1. tetragonal Fe5MoHf2B2 (P4/mbm): r²SCAN field gradient Vzz (Hf) -10.1 ×10²¹ V/m², field gradient's asymmetry (Hf) 0.92, quadrupole coupling size (Hf) 820 MHz, highest NQR line (Hf) 160 MHz, field gradient Vzz (Mo) -1.09 ×10²¹ V/m², field gradient's asymmetry (Mo) 0.33
2. tetragonal ZrSiO4 (I41/amd): r²SCAN field gradient Vzz (O) 4.59 ×10²¹ V/m², field gradient's asymmetry (O) 0.81, quadrupole coupling size (O) 2.84 MHz, highest NQR line (O) 0.775 MHz
3. monoclinic U2NaK3S6 (C2/m): r2SCAN+rVV10 field gradient Vzz (Na) 0.38 ×10²¹ V/m², field gradient's asymmetry (Na) 0.23, quadrupole coupling size (Na) 0.947 MHz, highest NQR line (Na) 0.478 MHz
4. tetragonal SnAu2Sr3 (P4/mmm): r²SCAN field gradient Vzz (Sn) -19.6 ×10²¹ V/m², field gradient's asymmetry (Sn) 0.00